DFT results

Compound & Space group & Case & Theory & Calculated largest eigenvalue gap in the neighborhood of the Fermi level [eV] & Calculated HOMO-LUMO gap [eV] \\
\hline
BaCu2Te2 & Pnma & point defect Se(Te) (site 1 of 2), 1 in every 16 substituted & GGA-PBEsol & 0.447 & 0.447 \\